## Cs3Pm3NpS8 (space group R-3m)
r2SCAN+rVV10 results
sizes of spin moments without 4f moments (with spin-orbit coupling, Np): 2.81 μB

## Tl<sub>3</sub>Nd<sub>3</sub>NpS<sub>8</sub> (space group R-3m)
r2SCAN+rVV10 results
sizes of spin moments without 4f moments (with spin-orbit coupling, Np): 2.81 μB

## K<sub>2</sub>DyPuO<sub>6</sub> (space group Fm-3m)
DFT-r2SCAN results
sizes of spin moments without 4f moments (with spin-orbit coupling, Pu): 1.08 μB
net spin moment without 4f moments (with spin-orbit coupling): 0.10 μB per formula unit

## Cs<sub>3</sub>Tm<sub>3</sub>PaS<sub>8</sub> (space group R-3m)
r2SCAN+rVV10 results
sizes of spin moments without 4f moments (with spin-orbit coupling, Pa): 0.88 μB

## Ba2DyUO6 (space group I4/m)
r2SCAN+U results
sizes of spin moments without 4f moments (with spin-orbit coupling, U): 0.89 μB

## Cs<sub>2</sub>Nd<sub>2</sub>PaSe<sub>6</sub> (space group C2/m)
r2SCAN+rVV10 results
sizes of spin moments without 4f moments (with spin-orbit coupling, Pa): 0.93 μB
net spin moment without 4f moments (with spin-orbit coupling): 0.95 μB per formula unit

## Rb<sub>2</sub>PrPuO<sub>6</sub> (space group Fm-3m)
DFT-r2SCAN results
sizes of spin moments without 4f moments (with spin-orbit coupling, Pu): 1.12 μB

## K<sub>4</sub>Sm<sub>3</sub>NpS<sub>8</sub> (space group R-3m)
r2SCAN+rVV10 results
sizes of spin moments without 4f moments (with spin-orbit coupling, Np): 3.52 μB
net spin moment without 4f moments (with spin-orbit coupling): 3.87 μB per formula unit